silanol-terminated SiO2 (α-cristobalite, (101) face) with 4.9 single ≡Si–OH sites per nm², C atom (in C8H23OSb2Si2; bonded to 3 H and Si; one of 6 alike) of the adsorbed product of the step O-Sb(OEt)2* + Sb(SiMe3)3 → O-Sb(OEt)(Sb(SiMe3)2)* + SiMe3(OEt) (earlier: Sb(OEt)3 binds at O-H and loses OEt as EtOH), coverage 0.61 per nm²; PBEsol ΔSCF on r2SCAN+rVV10 geometries (remark: not checked against measurements; the product may have lower forms; less sure, as electrons probably drifted into a level that the hole pulls down); core-level C 1s binding-energy shift (relative to C bonded to 3 H and Si in gaseous Sb(SiMe3)3) 0.29 eV
H-terminated Si(100)-(2×1) (one H per dimer atom), C atom (in C7H10Ru; bonded to H, 2 C and Ru; one of 4 alike) of the adsorbed product of the step Si-H* + Ru(EtCp)(dmpd) → Si-Ru(EtCp)* + Hdmpd (dmpd = 2,4-dimethylpentadienyl), coverage 0.85 per nm²; PBEsol ΔSCF on r2SCAN+rVV10 geometries (remark: not checked against measurements; the product may have lower forms); core-level C 1s binding-energy shift (relative to C bonded to H, 2 C and Ru in gaseous Ru(EtCp)(dmpd), C-C 1.43 Å, C-Ru 2.22 Å) -0.22 eV